Computed values

formula  space group  system  functional  remark  result  expt.
C in Al36Ga12N48  -  -  HSE (32% exact exchange)  -  formation energy ΔEf from strain-free parent binaries 8 meV per cation  -
intermetallic RhSn₂  I4/mcm, #140  -  r²SCAN  -  ΔEf -0.36 eV/atom  -
KCuSc₂S₄ (potassium copper scandium sulfide)  R3m, #160  -  r²SCAN  -  calculated density 3.25 g cm⁻³; energy above the convex hull of competing phases 19 meV atom⁻¹; cohesive energy (E_coh) 4.83 eV/atom  -
intermetallic Ir₃Zn  Pm3̄m, #221  -  r²SCAN  -  ΔEf 0.05 eV/atom  -
GdBC  P6̄m2, #187  -  r²SCAN  -  calculated density 9.14 g cm⁻³; energy above the convex hull of competing phases 237 meV atom⁻¹; cohesive energy (E_coh) 6.24 eV/atom; total density of states (TDOS) at EF 0.10 per eV per atom  -
TlPb₂Cl₇ (thallium lead chloride)  C2/m, #12  -  DD-r2SCANH with spin-orbit coupling  -  Eg^dir − Eg (DD-r2SCANH) 0.00 eV  -
(Mg, Ge)-codoped GaN (10^17.2 and 10^16.75 cm⁻³, respectively) grown at 700 °C, an anion share of 1 and a hydrogen partial pressure of 10^−4 bar  -  -  Ours   (r2SCAN)  hydrogen from H2 or its compound with the anion, whichever gives it the lower chemical potential  Fermi level at 300 K 0.230 eV; acceptor ionization energy 0.218 eV  -
diaspore-type ScO(OH)  -  -  r²SCAN  -  calculated density 3.27 g cm⁻³; energy above the convex hull of competing phases -7 meV atom⁻¹; cohesive energy (E_coh) 5.83 eV/atom  ScO(OH) (orthorhombic, Cmcm): density 3020 kg/m³
BaSrHf₂O₆ (barium strontium hafnium oxide)  I4̄2m, #121  -  HSE06  -  calculated Eg^dir 5.50 eV  -
Cs₂NaAlCl₆ (cesium sodium aluminum chloride)  Fm3̄m, #225  -  HSE06  -  calculated Eg^dir 5.59 eV  -
(103)-oriented intermetallic Ir₂Be surface  I4/mmm, #139  -  GGA-PBE  -  workfunction 5.42 eV  -
(101̄2)-oriented Ru surface  -  -  GGA-PBE  -  surface energy σ 3.10 J/m2  -
HfN on nitride planes Al·Al·Al·Al·Al·In·Al on GaN at +0% strain, In in channel plane 5  -  -  GGA-PBEsol  planes in order from the GaN  sheet carrier density 11.5 10¹²/cm²; smallest buckling amplitude among the nitride planes 0.56 Å; 2D electron gas depth 9.84 Å; energy difference between subbands 0.724 eV  -
(0001)-oriented CsSb₄O₆I surface  P6/mmm, #191  -  band alignment in G0W0 (on r2SCAN's bands)  -  IP (G0W0, most stable surface) 6.99 eV; EA (G0W0) 2.80 eV  -
CsLiIr4B4  P4/mmm  (001) surface  GGA-PBE  -  surface energy σ 0.21 J/m2  -
intermetallic RaPd₂  Fd3̄m, #227  -  GGA-PBE  -  ΔEf -0.47 eV/atom  -
BaNiSn3  I4mm  -  r2SCAN, with faces that a learned potential relaxed and DFT didn't  -  formation energy of a 5 nm nanoparticle from MLIP-relaxed slabs (no DFT relaxation) -0.319 eV/atom  -
HfZrO₄ (hafnium zirconium oxide)  P2₁, #4  (101̄) slab  r²SCAN  -  surface energy σ 1.70 J/m2  -
NiSi3As  P-3m1  (0001) surface, no spin  r²SCAN  -  surface energy σ 0.04 J/m2  -
AuSe (gold selenide)  C2/m, #12  -  r2SCAN+D4  -  calculated density 8.61 g cm⁻³  -
Nb₂TcRhAs₂ (niobium technetium rhodium arsenide)  P2₁/m, #11  (101̄) slab  RPBE  -  RPBE molecular adsorption energy of N₂ -0.45 eV  -
BaSi2P2ON6  Pmn21  -  r²SCAN  -  ΔEf -1.35 eV/atom  -
GaSe, doped with 10^17.5 cm⁻³ Be, grown at 900 °C with anion share 1  -  -  Ours   (r2SCAN)  in holes, at the solubility limit  common logarithm of the doping limit per cubic centimetre 17.31  -
intermetallic YCuIn  P6̄2m, #189  -  r²SCAN  -  cell volume per atom 20.9 A^3/atom  -